GdSc2Be3Si3 in P-6m2
functional: r²SCAN
largest atomic moment: 7.17 μB
magnetisation: 0.00 T
size of the spin polarisation at Fermi level: 0.0 %
lead of parallel spins over the best other order: -4 meV per magnetic atom

V3Co5Ni4 in C2/m
functional: r²SCAN
largest atomic moment: 1.44 μB
magnetisation: 0.28 T
size of the spin polarisation at Fermi level: 61 %